Crystal & Case & Method & Remark & Result \\
\hline
otherwise hydrogen-covered 4H-SiC(0001) & reaction SiH2(g) + CH3* → CH2(SiH3)* (insertion in a surface bond) at a surface Si atom, co-adsorbed H on an adjacent Si, slab supercell with 0.98 nm² surface area per side & transition-state theory on RPBE//r2SCAN+rVV10 & not checked against measurements; a structure isn't fully relaxed & log10(rate/s⁻¹) per free site from the gas at 1 Torr, 1100 °C -0.5; log10(rate/s⁻¹) per free site from the gas at 1 Torr, 1350 °C 0.0; log10(rate/s⁻¹) per free site from the gas at 1 Torr, 1600 °C 0.5 \\
amorphous Si3N4 with 4.3 NH2 and 4.3 NH per nm² & etch step (*N)2SiF2 + H2O(g) → (*N)SiF2(OH) + *NH (H2O breaking the Si-N back bond; once the site has reacted with 1 HF), at the Si that starts bonded to F at 1.59, F at 1.60, N at 1.72 and N at 1.73 Å, whose 1.72 Å bond breaks, 1.16 nm² cell & transition-state theory on HSE06-D3(BJ)//r2SCAN+rVV10 & r2SCAN+rVV10 missed its lab check on barriers; its edge-sharing tetrahedra may be unusually reactive; one patch of a glass that a learned potential made; one site of one small amorphous model; the surface is metastable, as it has a lower form & log10(r/s⁻¹) for barrier crossing per vacant site from the gas at 1 Torr and 25 °C -16.7; log10(r/s⁻¹) for barrier crossing per vacant site from the gas at 1 Torr and 250 °C -8.7; log10(r/s⁻¹) for barrier crossing per vacant site from the gas at 1 Torr and 600 °C -4.3; log₁₀ of the surface reaction rate constant k (s⁻¹) from the adsorbed state at 25 °C -16.2; log₁₀ of the surface reaction rate constant k (s⁻¹) from the adsorbed state at 250 °C -4.1; log₁₀ of the surface reaction rate constant k (s⁻¹) from the adsorbed state at 600 °C 2.4 \\
silanol-terminated alpha-cristobalite SiO$_{2}$ (101) surface, 4.9 OH nm⁻², all single silanols & etch step (*O)SiF3 + HF(g) → *OH + SiF4(g) (HF breaking the last Si-O back bond; once the site has reacted with 2 HF), lateral cell area of 1.63 nm² & transition-state theory on ωB97M-V//r2SCAN+rVV10 with a CCSD(T) cluster correction & r2SCAN+rVV10 missed its lab check on barriers & log10(rate/s⁻¹) per free site, from the gas at 1 Torr and 25 °C -11.6; log10(rate/s⁻¹) per free site, from the gas at 1 Torr and 250 °C -5.8; log10(rate/s⁻¹) per free site, from the gas at 1 Torr and 600 °C -2.6; log10 k (k in s⁻¹) at 25 °C, starting from the adsorbed state -10.6; log10 k (k in s⁻¹) at 250 °C, starting from the adsorbed state -0.8; log10 k (k in s⁻¹) at 600 °C, starting from the adsorbed state 4.5 \\
H-terminated Si(100)-(2×1), one H per dimer atom & etch step H2O2(g) → H2O (near the surface, with no covalent bond to it) + O (on the site's own Ge and its neighbour Si), with the surface's Ge-Si (the named bond) parted (the first reaction of H2O2 near the Ge-Si dimer bond of (*Si)2(*SiH)GeH; Ge in place of the reacting Si atom), lateral cell area of 1.18 nm² & transition-state theory on ωB97M-V//r2SCAN+rVV10 & r2SCAN+rVV10 missed its lab check on barriers; another bond may react more easily & log10(rate/s⁻¹) per free site, from the gas at 1 Torr and 25 °C -16.3; log10(rate/s⁻¹) per free site, from the gas at 1 Torr and 250 °C -8.3; log10(rate/s⁻¹) per free site, from the gas at 1 Torr and 600 °C -3.7; log10 k (k in s⁻¹) at 25 °C, starting from the adsorbed state -10.0; log10 k (k in s⁻¹) at 250 °C, starting from the adsorbed state -0.6 \\
clean Si(001)-2×1, with one As atom in the nearest like top site that isn't bonded to the site & reaction AsH3(g) → AsH2* + H* (dissociative adsorption) at the two atoms of one dimer (bare Si and bare Si), 2.36 nm² cell & transition-state theory on r2SCAN+rVV10 & this method missed its lab check on barriers; a lower path may exist & log10(rate/s⁻¹) per free site from the gas at 1 Torr, 600 °C 4.3; log10(rate/s⁻¹) per free site from the gas at 1 Torr, 800 °C 4.0; log10(rate/s⁻¹) per free site from the gas at 1 Torr, 1000 °C 3.9 \\
Si(001)-(2×1) with all other surface sites capped by H & reaction SiHCl3(g) → SiHCl2* + Cl* (dissociative adsorption; SiHCl2 goes to the Ge atom and Cl to the Si atom) at the two atoms of one dimer (bare Si and bare Ge), 2.36 nm² slab cell & transition-state theory on HSE06-D3(BJ)//r2SCAN+rVV10 & r2SCAN+rVV10 missed its lab check on barriers & log10(rate/s⁻¹) per free site from the gas at 1 Torr, 400 °C 2.9; log10(rate/s⁻¹) per free site from the gas at 1 Torr, 600 °C 2.5; log10(rate/s⁻¹) per free site from the gas at 1 Torr, 800 °C 2.3; log10(rate/s⁻¹) per free site from the gas at 1 Torr, 1000 °C 2.2; log10 k (s⁻¹) for barrier crossing from the adsorbed state, 400 °C 10.1; log10 k (s⁻¹) for barrier crossing from the adsorbed state, 600 °C 10.5 \\
bare In$_{0.5}$Ga$_{0.5}$As(110) surface & reaction PH3(g) → PH2* + H* (dissociative adsorption; PH2 goes to the Ga atom and H to the As atom) at two bonded surface atoms (bare Ga and bare As), 1.46 nm² slab cell & transition-state theory on RPBE//r2SCAN+rVV10 & r2SCAN+rVV10 missed its lab check on barriers; one random arrangement of the alloy & log10(rate/s⁻¹) per free site from the gas at 1 Torr, 400 °C -6.0; log10(rate/s⁻¹) per free site from the gas at 1 Torr, 550 °C -4.4; log10(rate/s⁻¹) per free site from the gas at 1 Torr, 700 °C -3.3 \\
hydroxylated monoclinic ZrO2(-111), with 4.5 bridging OH per nm² & reaction O-H* + InMe3 → O-InMe2* + CH4 (first ligand exchange), periodic cell with a 1.33 nm² cross section & transition-state theory on RPBE//r2SCAN+rVV10 & r2SCAN+rVV10 missed its lab check on barriers & log10(r/s⁻¹) per free site from the gas at 1 Torr and 300 °C -4.9; log10(r/s⁻¹) per free site from the gas at 1 Torr and 400 °C -4.2 \\